Computed values

formula	space group	case	functional	remark	net spin moment of the cell [μB]	largest spin moment on one atom [μB]
Ge7Si3	I-4m2	neutral Si vacancy (site 1 of 2), 50-atom cell	GGA-PBEsol	doubtful	0.232	0.016
InLiRb2F6	Fm-3m, No. 225	neutral rubidium vacancy, 40-atom cell	TASK	-	1	0.045
α-PbO2	-	gallium atom occupying a lead lattice site, 1 in 8	DFT-LDA	-	1.074	0.493
ScOF	P41212	Cl substituting for O, 12.5% Cl	r²SCAN	-	1	0.303